DFT results

Within transition-state theory on r2SCAN+rVV10 with PBEsol's prefactor, an isolated Co adatom at the A step of stepped Zr(0001) (square microfacet) (remark: this method missed its lab check on barriers; functionals disagree on its spin; the slab's magnetism may be an artefact) is found to have a rate per path of hopping on the terrace (25 °C) of 4.6e+08 s⁻¹, a rate per path of hopping on the terrace (100 °C) of 2.7e+09 s⁻¹, a rate per path of hopping on the terrace (250 °C) of 2.1e+10 s⁻¹ and a rate per path of hopping on the terrace (400 °C) of 6.5e+10 s⁻¹.
Within transition-state theory on r2SCAN+rVV10 with PBEsol's prefactor, a single Ru adatom at a square-microfaceted A step of Ru(0001) whose edge has Co in every third site (remark: this method missed its lab check on barriers; functionals disagree on its spin; the added element's arrangement is assumed) is found to have a rate per path of hopping on the terrace (25 °C) of 190 s⁻¹, a rate per path of hopping on the terrace (100 °C) of 22000 s⁻¹, a rate per path of hopping on the terrace (250 °C) of 5.1e+06 s⁻¹ and a rate per path of hopping on the terrace (400 °C) of 1e+08 s⁻¹.
Within transition-state theory on r2SCAN+rVV10 with PBEsol's prefactor, an isolated Rh adatom at the A step of stepped Pd(111) (square microfacet) (remark: this method missed its lab check on barriers; the adatom is metastable, as it's lower once it enters or rearranges the surface; the slab's magnetism may be an artefact; only a scale, as the barrier is under 3 kT) is found to have a rate per path of hopping on the terrace (25 °C) of 3e+11 s⁻¹, a rate per path of hopping on the terrace (100 °C) of 4.5e+11 s⁻¹, a rate per path of hopping on the terrace (250 °C) of 7.1e+11 s⁻¹ and a rate per path of hopping on the terrace (400 °C) of 9.2e+11 s⁻¹.
a stepped Nb(110) surface with a single Ta adatom at a close-packed step was studied in transition-state theory on RPBE with PBEsol's prefactor (remark: the same calculation in r2SCAN+rVV10 missed its lab check on barriers; the slab's magnetism may be an artefact), where its rate per path of hopping on the terrace (25 °C) equals 3.4e+06 s⁻¹, its rate per path of hopping on the terrace (100 °C) equals 4.4e+07 s⁻¹, its rate per path of hopping on the terrace (250 °C) equals 8.2e+08 s⁻¹ and its rate per path of hopping on the terrace (400 °C) equals 4.1e+09 s⁻¹.
a stepped Ir(100) surface with a single Sb adatom at a close-packed step was studied in transition-state theory on RPBE with r2SCAN+rVV10's prefactor (remark: the same calculation in r2SCAN+rVV10 missed its lab check on barriers), where its rate per path of hopping on the terrace (25 °C) equals 0.00010 s⁻¹, its rate per path of hopping on the terrace (100 °C) equals 0.20 s⁻¹, its rate per path of hopping on the terrace (250 °C) equals 1100 s⁻¹ and its rate per path of hopping on the terrace (400 °C) equals 140000 s⁻¹.
a single Ni adatom at a close-packed step of V(110) was studied in transition-state theory on r2SCAN+rVV10 with PBEsol's prefactor (remark: this method missed its lab check on barriers; the adatom is metastable, as it's lower once it enters or rearranges the surface), where its rate per path of hopping on the terrace (25 °C) equals 4.1e+06 s⁻¹, its rate per path of hopping on the terrace (100 °C) equals 5.8e+07 s⁻¹, its rate per path of hopping on the terrace (250 °C) equals 1.2e+09 s⁻¹ and its rate per path of hopping on the terrace (400 °C) equals 6.2e+09 s⁻¹.
one Pt adatom at the triangular-microfaceted B step of the Hf(0001) surface was studied in transition-state theory on RPBE with PBEsol's prefactor (remark: the same calculation in r2SCAN+rVV10 missed its lab check on barriers), where its rate per path of hopping on the terrace (25 °C) equals 5.6e+06 s⁻¹, its rate per path of hopping on the terrace (100 °C) equals 7.3e+07 s⁻¹, its rate per path of hopping on the terrace (250 °C) equals 1.4e+09 s⁻¹ and its rate per path of hopping on the terrace (400 °C) equals 6.9e+09 s⁻¹.
Within transition-state theory on PBEsol with r2SCAN+rVV10's prefactor, a stepped Pt(100) surface with a single Ir adatom at a close-packed step (remark: the same calculation in r2SCAN+rVV10 missed its lab check on barriers; the adatom is metastable, as it's lower once it enters or rearranges the surface; functionals disagree on its spin) is found to have a rate per path of hopping on the terrace (25 °C) of 1e-12 s⁻¹, a rate per path of hopping on the terrace (100 °C) of 8e-08 s⁻¹, a rate per path of hopping on the terrace (250 °C) of 0.031 s⁻¹ and a rate per path of hopping on the terrace (400 °C) of 38 s⁻¹.